DFT results

- trigonal zinc oxide (ZnO) (P3m1): r²SCAN + SOC (remark: The undoped crystal's own electrons and holes change the coefficient by 10 μV/K or more up to 10¹⁸ per cm³ at 900 K, and the second set's often at heavier doping and lower temperature too. Those values hang on the gap, and on giving electrons and holes the same relaxation time. r2SCAN usually makes a gap too narrow. HSE06 gives these bands a gap of 2.44 eV) intrinsic carrier concentration at 600 K 7.3e+14 cm^-3
- VFeRuAl (F-43m): HSE06 + SOC intrinsic carrier concentration at 300 K 1.7e+13 cm^-3
- trigonal Ca3TeS2 (P-3m1): r²SCAN + SOC intrinsic carrier concentration at 600 K 1.5e+14 cm^-3
- hexagonal sodium arsenide (Na3As) (P63/mmc): r²SCAN + SOC (remark: The undoped crystal's own electrons and holes change the coefficient by 10 μV/K or more up to 10¹⁸ per cm³ at 600 K and up to 10¹⁹ at 900 K, and the second set's often at heavier doping and lower temperature too. Those values, of which some even have their sign reversed, hang on the gap, and on giving electrons and holes the same relaxation time. r2SCAN usually makes a gap too narrow. HSE06 gives these bands a gap of 0.66 eV) intrinsic carrier concentration at 300 K 4.9e+13 cm^-3
- hexagonal In2SrN2 (P63/mmc): r²SCAN + SOC (remark: The undoped crystal's own electrons and holes change the coefficient by 10 μV/K or more up to 10¹⁹ per cm³ at 900 K, and the second set's often at heavier doping and lower temperature too. Those values hang on the gap, and on giving electrons and holes the same relaxation time. r2SCAN usually makes a gap too narrow. HSE06 gives these bands a gap of 1.12 eV) intrinsic carrier concentration at 300 K 3.3e+13 cm^-3
- tetragonal TiGaSbO6 (P42nm): r²SCAN + SOC intrinsic carrier concentration at 900 K 2.9e+14 cm^-3
- Ga2SnSe4 (Cccm): HSE06 + SOC intrinsic carrier concentration at 900 K 5.4e+14 cm^-3
- hexagonal Ir3SmB2 (P6/mmm): HSE intrinsic carrier concentration at 300 K 2.1e+21 cm^-3, intrinsic carrier concentration at 600 K 2.1e+21 cm^-3, intrinsic carrier concentration at 900 K 2.3e+21 cm^-3